Calculated properties

| Formula | System | Theory | Remark | Result |
|---|---|---|---|---|
| α-cristobalite SiO2(101) surface with 2.4 OSi(CH3)3 and 2.4 OH groups per nm² | C atom (in a molecule with no bond to the surface; bonded to 2 O and C) of intact adsorbed EtCOOH, coverage 0.61 per nm² | PBEsol ΔSCF on r2SCAN+rVV10 geometries | not checked against measurements; one of several forms of this termination; at best metastable, as a reacted form is lower; less sure, as electrons probably drifted into a level that the hole pulls down | core-level C 1s binding-energy shift relative to C bonded to 2 O and C in gaseous EtCOOH -1.07 eV |
| m-HfO2 | substitutional C impurity at the O site complexed with a substitutional Ti impurity at the Hf site, charge -2, on the O site with 4 Hf at 2.14 to 2.25 Å, atom: C with 1 Ti at 1.91 Å and 3 Hf at 2.17 to 2.21 Å, part of the defect | PBEsol ΔSCF on r2SCAN geometries | such values missed their lab check | C 1s core-level binding energy shift relative to interstitial C in charge state +4 -11.17 eV |
| hydroxylated α-Al2O3(0001) termination with 15.3 μ-OH/nm² | C atom (in a molecule with no bond to the surface; bonded to 3 H and Al; one of 3 alike) of intact adsorbed Al2Me6, coverage 0.73 per nm² | PBEsol ΔSCF on r2SCAN+rVV10 geometries | not checked against measurements; partly dissociated, with a bond stretched by over 18% | core-level C 1s binding-energy shift (relative to C bonded to 3 H and Al in gaseous Al2Me6) -1.80 eV |